TiCl4 on the fully Si–OH terminated 4H-SiC(0001) surface (molecularly adsorbed at 1.02 per nm²) was studied in r2SCAN+rVV10 (remark: not checked against measurements; an idealized termination), where its electronic adsorption energy ΔE_ads, exothermic negative equals -0.40 eV. Within r2SCAN with HSE06 band edges, a F interstitial defect (F_{i}) in CuAu-I AlGaAs2 (atomically ordered alloy) (remark: a lower state may be missing) is found to have a highest thermodynamically stable charge state of 1 e and a minimum stable charge state of -1 e. Within r2SCAN with semicore states, a Ga atom (bonded to 4 O at 1.81 to 1.92 Å) (the 2nd highest in coupling of 3 such) in amorphous In-Ga-Zn-O (In:Ga:Zn = 1:2:1) (defect-free quenched configuration #2) (remark: such values missed their lab check; a learned potential made the glass) is found to have a nuclear quadrupole coupling constant C_Q of ⁷¹Ga of 17.9 MHz. the gas-phase dissociation GeH(NMe2)2 → GeH(NMe2) + NMe2 was studied in ωB97M-V//ωB97X-D3(BJ) (remark: not checked against measurements), where its bond cleavage energy at 0 K equals 1.20 eV. Within GGA-PBEsol, V_Os–V_Al complex in tetragonal Al3Os2 (I4/mmm) (remark: the same calculation in r2SCAN missed its lab check on diffusion in compounds; a lower path may exist; uses lower magnetic states in which it wasn't relaxed) is found to have a migration barrier in the basal plane of 1.58 eV, a sum of defect formation energy and basal-plane migration barrier, stoichiometric crystal at 300 °C of 4.95 eV, an Em along c of 3.80 eV and an Ea of diffusion along [001], formation energy included, stoichiometric material at 300 °C of 7.17 eV. Within r²SCAN, an O atom (bonded to 2 In and 1 Zn; 3.16 Å from the defect) at an O vacancy (charge 0; the missing O was bonded to 2 In and 1 Ga; nearest metals In at 1.7 Å, In at 2.1 Å, Ga at 2.4 Å, Ga at 3.1 Å and Ga at 3.4 Å) in amorphous InGaZnO4 (cooled at 270 K/ps) (remark: not checked against measurements; a learned potential made the glass; the structure isn't a minimum in HSE06; with the core hole its sign may differ) is found to have an initial-state O 1s binding energy relative to the average for oxygen in the defect-free film of -0.76 eV and an initial-state O 1s core-level binding energy shift relative to the same atom in the defect-free structure of -0.25 eV. Within harmonic transition-state theory on RPBE//rev-vdW-DF2, *AlCl3F → *AlCl3 + *F on Al3Ta(110) (Al-terminated) is found to have a log10 k_fwd (s⁻¹) at 200 °C of 10.3, a log10 k_fwd (s⁻¹) at 300 °C of 10.8, a log10 k_fwd (s⁻¹) at 400 °C of 11.1 and a log10(k_rev/s⁻¹) at 300 °C, per site at unit coverages of 10.2. Within r2SCAN+rVV10, polar orthorhombic (Pca21) HfO2 with Ti on 12.5% of the cation sites (stress-free, one quasi-random Hf28Ti4O64 cell, lowest unconstrained path found for polarization reversal in 32 formula units) (remark: the saddle is unconfirmed) is found to have a V/N_cation at the transition state of 34.46 Å^3 and a calculated band gap (at the transition state) of 3.83 eV. Within RPBE ΔSCF on r2SCAN+rVV10 geometries, a Cl atom (in Cl2In; bonded to In, and to Si of the surface) of reacted InCl3 (split into Cl2In (on Co and Si) and Cl (on Co and Si)) on clean CoSi2(111) surface with Si–Co–Si trilayer termination (surface coverage 0.91 nm⁻²) (remark: not checked against measurements; other products may be lower) is found to have a Cl 2p3/2 binding energy shift relative to Cl bonded to In in gas-phase InCl3 (work function of the adsorbate-free surface added) of -2.15 eV. Mo(CO)6 on fluorinated m-HfO2(001) (7.6 bridging F/nm²) (molecularly adsorbed at 0.95 per nm²) was studied in r2SCAN+rVV10 (remark: one of several forms of this termination; the surface is metastable, as it has a lower form), where its surface distortion energy equals 0.13 eV, its adsorbate preparation energy equals 0.04 eV, its adsorbate-surface interaction energy E_int at the adsorbed geometry equals -1.15 eV and its nonlocal dispersion contribution to the adsorption energy equals -0.51 eV. Within harmonic transition-state theory on r2SCAN+rVV10//rev-vdW-DF2, conversion of the ring species cyclo[CH2CH2CH2CHCH]* to cyclo[CH2CH2CHCHCH]* with release of H* onto Ir(211) (remark: the same calculation in rev-vdW-DF2 missed its lab check on barriers) is found to have a log10 k_fwd (s⁻¹) at 200 °C of 11.5, a log10 k_fwd (s⁻¹) at 300 °C of 11.8, a log10 k_fwd (s⁻¹) at 400 °C of 12.1, a log10(k_rev/s⁻¹) at 300 °C, per site at unit coverages of 4.1 and a log10 of the fraction of gas-phase collisions with the surface that lead to reaction at 300 °C of 0.0. Within HSE06 on r2SCAN geometries, an O atom (neighbours Ga at 1.84 Å (which has 4 O), Ga at 1.89 Å (3 O), Zn at 2.14 Å (4 O), Zn at 2.24 Å (5 O); 5.15 Å from the defect) at an O vacancy holding one H (charge 0; as H on metal; the missing O was bonded to 1 In and 3 Ga; nearest metals Ga at 1.8 Å, Ga at 2.0 Å, Ga at 2.4 Å, In at 2.5 Å and Ga at 3.3 Å) in amorphous In-Ga-Zn-O (In:Ga:Zn = 1:4:1) (remark: a learned potential made the glass; this form is never the stable one in HSE06) is found to have a local s spin magnetization inside the PAW sphere of 0.005 electrons and a l = 1 projected spin population in the atom's PAW augmentation sphere of 0.049 electrons. A Si interstitial defect (Si_{i}) in tetragonal TiPbO3 (P4mm) was studied in r²SCAN (remark: this charge state isn't settled), where its nearest-neighbour distance dNN of Si (neighbour: O), charge +3 equals 1.72 Å. Ge_Si at the (111) intrinsic stacking fault in cubic Si (Fd-3m) (q = 0) was studied in r2SCAN (VASP) (remark: not checked against measurements; no larger than its uncertainty), where its Δγ per 1% of sites (dilute random solution estimate) equals 0.0 mJ/m². Within harmonic transition-state theory on rev-vdW-DF2, the reaction Ru(EtCp)(dmpd)* → Ru(CH3C(CH)CHC(CH2)CH3)(EtCp)* + H* on Ru(0001) precovered with 0.6 dmpd per nm² (1.59 nm² cell, dmpd: 2,4-dimethylpentadienyl) (remark: this method missed its lab check on clean surfaces' barriers; may be too fast, as any rise to the separated fragments isn't counted) is found to have a log10 k_fwd (s⁻¹) at 200 °C of 8.4, a log10 k_fwd (s⁻¹) at 300 °C of 8.9 and a log10 k_fwd (s⁻¹) at 400 °C of 9.2. Within ωB97X-D3(BJ), the product complex of the gas-phase protolysis IrCp(CO)2 + N2H4 → Ir(NH2NH)(CO)2 + CpH (singlet) is found to have an Ir-C internuclear distance for the bond broken in going from reactants to products of 2.22 Å, a MBO(Ir–C) for the bond broken during the reaction of 1.12, a H-N internuclear distance for the bond broken in going from reactants to products of 4.71 Å, a MBO(H–N) for the bond broken during the reaction of 0.00, an Ir–N separation for the bond created by the reaction of 1.98 Å and a bond order (Mayer) of the Ir–N bond formed on going from reactants to products of 0.81. an O vacancy near the interface of monoclinic HfO2(001) on amorphous SiO2 (2.2 Å into the amorphous SiO2 from interface 1, total charge 0, reaction: among the atoms of Si-Si + HF, a step that breaks Hf-F, O-Si, Si-F, Si-O and Si-H and forms Si-H and Si-F) was studied in HISS (remark: one path at one site in one model; not checked against measurements), where its energy change from the isolated neutral site and gaseous HF to the initial state equals -3.79 eV and its EFS relative to neutral site + HF(g) equals -1.71 eV. Within ωB97M-V//ωB97X-D3(BJ), gaseous c-C2H4O (name: ethylene oxide) (remark: not checked against measurements; the ion is at best metastable) is found to have an electron affinity (adiabatic, anion rearranged) of -0.78 eV. dissociation of adsorbed CH2NH2 into CHNH2* and H* on Si-terminated C54 TiSi2(111) was studied in r2SCAN+rVV10//rev-vdW-DF2 (remark: not checked against measurements), where its reaction energy at infinite separation of the adsorbed species equals 0.31 eV. the Mo3Si film grown by thermal ALD from sequential MoF5 and SiH3N(CH3)2 exposures, in that order, on Si-terminated Mo3Si(110) (doses: 10 Pa for 2 s then 100 Pa for 10 s, with 5 s purges) was studied in a mean-field microkinetic model on r2SCAN+rVV10//rev-vdW-DF2 (worse than guessing on published processes) (remark: this model missed its lab check; growth from the precursor alone may be false; some by-products' volatility is assumed; saturation is unsure, as dense layers rebuild the surface; no growth of Mo3Si, with solid C favoured; that may be false, as this functional puts deposition too far uphill; not yet steady), where its net Mo growth per cycle at 100 °C equals 0.068 atoms/nm² and its net Si growth per cycle at 100 °C equals 0.14 atoms/nm². A C interstitial defect (C_{i}) in α-quartz SiO2 (P3221) (net spin moment: 0 μB for charge 0, 1 μB for charge -1) was studied in r2SCAN + one-dimensional multiphonon theory with HSE06 coupling (remark: one vibration describes it poorly; such values missed their lab check badly, and real capture can be far faster), where its direct NMP electron capture cross section, 300 K, charge state 0 equals 2.8e-18 cm². Within r²SCAN, an O atom (bonded to 3 In and 1 Zn; 3.24 Å from the defect) at an O vacancy holding one H (charge +1; as H on metal; the missing O was bonded to 3 In and 1 Zn; nearest metals Zn at 1.8 Å, In at 2.1 Å, In at 2.3 Å, In at 2.6 Å and In at 3.4 Å) in amorphous In-Zn oxide (In:Zn = 2:1) (remark: such values missed their lab check; a learned potential made the glass) is found to have a ¹⁷O QCC (C_Q) of 3.28 MHz and an EFG tensor asymmetry of 0.74. the fourth transition state in the aqueous cleavage of the Si-O bond of Si(OSiH3)F2-OSiH3 (a cluster model of SiO2) by water (helped by HF) (3 further explicit waters, etchant at 1 mol/L, associative path; at this point: Si-O breaks) was studied in B3LYP-D4/C-PCM, where its Si(central)–O(leaving) bond length equals 2.260 Å and its modulus of the imaginary frequency ωi equals 157 1/cm. Within LDA, wurtzite ZnO with Ca on 25% of the cation sites (stress-free, one quasi-random Zn36Ca12O48 cell) (remark: not checked against measurements) is found to have an electromechanical coupling factor kt² of 20.2 %.